First-principles data

We ran HSE on Ca3Al2Ge3O12 [#230] and found that its calculated Eg^dir is 5.68 eV and its calculated electronic band gap Eg with SOC included is 5.68 eV. Measurements on Ca3Al2Ge3O12 (Ia-3d) find an optical gap of 6.0 eV (garnet, approximate, absorption edge near 210 nm, diffuse reflectance).
We ran HSE on Li4BiScO6 [C2] and found that its calculated Eg^dir is 3.81 eV, its calculated electronic band gap Eg with SOC included is 3.67 eV and its calculated spin-orbit-corrected direct band-gap energy is 3.84 eV.
When Cu2Cd3Cl8 [#12] is calculated with HSE, the calculated Eg^dir is 3.25 eV and the calculated electronic band gap Eg with SOC included is 3.18 eV.
We ran HSE on BaB2Se4 [#87] and found that its calculated Eg^dir is 3.25 eV and its calculated electronic band gap Eg with SOC included is 3.07 eV.
We ran HSE on Cs2LiRhH6 [P-3m1] and found that its calculated Eg^dir is 4.67 eV and its calculated electronic band gap Eg with SOC included is 4.55 eV.
We ran HSE on KSrMnCl5 [C2/c] and found that its calculated Eg^dir is 5.60 eV.
We ran HSE on Tl2HoErSe4 [#10] (remark: 4f levels left out) and found that its calculated Eg^dir is 1.84 eV, its calculated electronic band gap Eg with SOC included is 1.51 eV and its calculated spin-orbit-corrected direct band-gap energy is 1.78 eV.
When AlVO4 [#20] is calculated with GW (G0W0@r²SCAN), the calculated Eg^dir is 6.49 eV, the QP renormalization factor Z_VBM is 0.75 and the QP renormalization factor Z_CBM is 0.75.
When CaI2·2H2O [#12] is calculated with r²SCAN+rVV10, the calculated Eg^dir is 4.64 eV and the calculated electronic band gap Eg with SOC included is 4.41 eV.
We ran r²SCAN on K3NaOs2O8 [P-3m1] and found that its calculated Eg^dir is 1.29 eV and its calculated electronic band gap Eg with SOC included is 1.11 eV.
We ran HSE on FeSn2O2Cl2 [#12] and found that its calculated Eg^dir is 2.99 eV and its calculated electronic band gap Eg with SOC included is 2.79 eV.
When Ba2SmMoO6 [#2] is calculated with HSE (remark: 4f levels left out), the calculated Eg^dir is 1.29 eV.
When NiCoRhO4 [#91] is calculated with HSE, the calculated Eg^dir is 0.68 eV.
We ran r²SCAN on Li3InRh2O6 [#12] and found that its calculated Eg^dir is 2.08 eV.
We ran HSE on AlF3 [Pm-3m] and found that its calculated Eg^dir is 10.95 eV and its calculated electronic band gap Eg with SOC included is 10.11 eV. Measurements on AlF3 (R-3c) find a band gap of 11.0 eV (approximate value).
We ran HSE on NaPtAtO6 [#149] and found that its calculated Eg^dir is 2.22 eV, its calculated electronic band gap Eg with SOC included is 1.77 eV and its calculated spin-orbit-corrected direct band-gap energy is 1.94 eV.
When Co(N2H5)2(SO4)2 [#2] is calculated with HSE, the calculated Eg^dir is 5.02 eV.
We ran HSE on Ba2CrF6 [#14] and found that its calculated Eg^dir is 4.44 eV.
We ran HSE on K2PbBr4 [#65] and found that its calculated Eg^dir is 4.35 eV, its calculated electronic band gap Eg with SOC included is 3.59 eV and its calculated spin-orbit-corrected direct band-gap energy is 3.84 eV.
We ran HSE on Sr2ZnTe3 [Pnma] and found that its calculated Eg^dir is 2.16 eV, its calculated electronic band gap Eg with SOC included is 1.91 eV and its calculated spin-orbit-corrected direct band-gap energy is 1.91 eV.
When C2H2CdClN3 [#15] is calculated with HSE, the calculated Eg^dir is 5.23 eV and the calculated electronic band gap Eg with SOC included is 5.04 eV.
When TlAgTcCl6 [#163] is calculated with r²SCAN+rVV10, the calculated Eg^dir is 1.41 eV and the calculated electronic band gap Eg with SOC included is 1.30 eV.
When RbIn2GaI8 [#147] is calculated with r²SCAN+rVV10, the calculated Eg^dir is 2.05 eV and the calculated electronic band gap Eg with SOC included is 1.98 eV.
We ran HSE on K2(H2O2)(C2O4) [#15] and found that its calculated Eg^dir is 5.41 eV and its calculated electronic band gap Eg with SOC included is 5.38 eV.
When Cs3B3Se10 [#2] is calculated with r²SCAN+rVV10, the calculated Eg^dir is 2.17 eV.
When Sr4Te3S [#13] is calculated with HSE, the calculated Eg^dir is 2.46 eV, the calculated electronic band gap Eg with SOC included is 2.21 eV and the calculated spin-orbit-corrected direct band-gap energy is 2.21 eV.
When Ac3Nb2N5S2 [#139] is calculated with HSE, the calculated Eg^dir is 0.92 eV, the calculated electronic band gap Eg with SOC included is 0.67 eV and the calculated spin-orbit-corrected direct band-gap energy is 0.81 eV.
When K4(CO3)2·3H2O [C2/c] is calculated with HSE, the calculated Eg^dir is 6.26 eV and the calculated electronic band gap Eg with SOC included is 6.17 eV.
We ran r²SCAN on SrCaGa4O8 [Imm2] and found that its calculated Eg^dir is 3.67 eV.
We ran HSE on Ca4Ta2O9 [#60] and found that its calculated Eg^dir is 6.27 eV, its calculated electronic band gap Eg with SOC included is 6.24 eV and its calculated spin-orbit-corrected direct band-gap energy is 6.24 eV.
We ran HSE on BaSm2NiO5 [#71] (remark: 4f levels left out) and found that its calculated Eg^dir is 3.87 eV.
When AgZrVO5 [#15] is calculated with HSE, the calculated Eg^dir is 3.56 eV and the calculated electronic band gap Eg with SOC included is 3.42 eV.